Computed values

PBEsol gives HgCuAgGeSe₄ in Ama2, orthorhombic a mean atomic volume of 24.5 A^3/atom.

PET-MAD-S 1.6 (machine-learned potential) predicts that Ga₃PdSr₂ in P6₃/mmc, hexagonal (remark: without LO-TO splitting) has an ω_max(Γ) of 189 cm-1.

r2SCAN predicts that Ga₆Co₅ in Immm, orthorhombic (+2% [100] uniaxial strain) has a maximum distance from Ga to its first-shell neighbors of 2.956 angstrom and an average Poisson strain of -0.485 %.

PBEsol gives BiCu₂LaO₂Se₂ in Cmm2, orthorhombic (using the LaCu₂BiO₂Te₂ cell parameters) a median of the optical transition energies of 2.927 eV.

r2SCAN predicts that SnNi₅P in P4/mmm, tetragonal has a near-Fermi-level density of states (DOS, window half-width ≈ 0.2 eV) of 0.569 states/eV per atom, an isotropic shear modulus μ (Hill approximation) of 68.21 GPa, a VRH Young's modulus of 183.1 GPa, a c11 of 278.8 GPa, a c12 of 157.1 GPa and a c13 of 147.7 GPa.

GLLB-SC predicts that C₁₈H₁₂F₄ in P1̄, triclinic (uniaxial [010] strain of +2%, laterally clamped) has a calculated VBM–CBM gap of 2.47 eV.

r2SCAN gives pyrite-type SnO₂ in Pa3̄, cubic (sheared by +2.25% between the [110] and [001] axes) an energy difference ΔE with respect to the unstrained lattice of 2.206 meV atom⁻¹ and a shear stress of 2.756 GPa.

PBEsol gives Ce2AsCl2I in P4mm (+1% uniaxial strain along [001]) a maximum local spin moment of 0.919 Bohr magnetons, an energy difference ΔE with respect to the unstrained lattice of 0.619 meV atom⁻¹, a σ (uniaxial, tension positive) of 0.898 GPa, a near-Fermi-level density of states (DOS, window half-width ≈ 0.2 eV) of 2.793 states/eV per atom and a spin polarization near the Fermi level of 96.25 %.

r2SCAN gives GeSnTe₂ in P4/mmm, tetragonal (sheared by +4.5% between the [001] and [110] axes) a reflectance R at λ = 589 nm of 71.21 % and an optical constant k at λ = 193 nm of 1.497.

r2SCAN predicts that NiPt₂Ti₂ZrGe₃ in P1, triclinic (P1 configuration, 56% heteroatomic pairs) (remark: doubtful) has an electron effective mass m* of 1.33 m0.

r2SCAN gives Co3Ni2Si5 in P4/mmm a bulk modulus B of 201 GPa.

PBEsol+DMFT predicts that CrSBr in Pmmn, orthorhombic (using the CrSCl cell parameters) has a max. long-lived d moment (PM state) of 3.095 Bohr magnetons and a largest instantaneous d-shell magnetic moment of 3.302 Bohr magnetons.

r2SCAN predicts that Sn6TeSe in Pmm2 (+1.6% biaxial strain in the (010) plane) has a mean atomic volume of 29.8 A^3/atom.

HSE06 gives InAl3P4 in Amm2 (on the lattice of GaAl3P4) a calculated lowest direct band-gap energy E_dir of 2.069 eV and a direction-averaged hole mass mh (harmonic mean) of 0.332 m0.

LDA predicts that WSe₂ in R3̄m, rhombohedral has a calculated VBM–CBM gap of 0.00 eV. Experimentally, WSe2 (2H) has a band gap of 1.2 eV (indirect, bulk, approximate).

GW (G₀W₀@HSE06) gives Li6PO5I in F-43m (+3% biaxial strain in the (001) plane) a calculated VBM–CBM gap of 8.08 eV.